TaW2Mo2C5 in P-6m2, hexagonal by GGA-PBE (remark: doubtful: it includes the strain energy of another functional's geometry) => formation enthalpy -0.20 eV per atom
Ta3VN4O4 in Cm, -1.5% uniaxial strain along [010] by RPBE => mean atomic volume 13.4 Å³/atom
TiSnSe4, nanosheet, isotropic in-plane strain of +0.8% by GGA-PBE => WF 5.75 eV
AuP2SbSe6 in C2, monoclinic by r2SCAN+D3(BJ) => formation enthalpy -0.10 eV per atom
HfZr in Cmmm, at 1.5 GPa by GGA-PBE => density of states within about 0.2 eV of the Fermi energy 1.606 states/eV per atom, Fermi-surface average of v_F 3.580 10⁵ m/s
NbZrTi2O8 in Imm2, orthorhombic by SevenNet-0 (machine-learned potential) (remark: without LO-TO splitting) => highest Γ-point phonon frequency 647 cm^-1
Hf3Al3C5 in P6_3/mmc, hexagonal, +1% equibiaxial strain in (10-10) by r²SCAN => mean atomic volume 12.0 Å³/atom
Sr2ZrRuO6 in I4/m, tetragonal by DFT-LDA => mean atomic volume 12.5 Å³/atom
Al4As3P in P-43m by MACE-MPA-0 (machine-learned potential) => Voigt–Reuss–Hill shear modulus 38.31 GPa, Hill Young's modulus E_H 100.4 GPa, second-order elastic constant C11 121.5 GPa, second-order elastic constant C12 72.08 GPa, second-order elastic constant C44 51.39 GPa
D023-ZrGa3 in I4/mmm, tetragonal by r²SCAN => formation enthalpy -0.52 eV per atom
Te in Pm-3m, cubic, -3% axial strain in the [110] direction by GGA-PBEsol (remark: doubtful) => strain energy per atom 1.235 meV/atom
In2WO6 in P4_2/mnm, tetragonal, +1% equibiaxial strain in (001) by PET-MAD-S 1.6 (machine-learned potential) => strain energy per atom 2.391 meV/atom, direction-averaged in-plane stress σ_ip (positive for tension) 3.059 GPa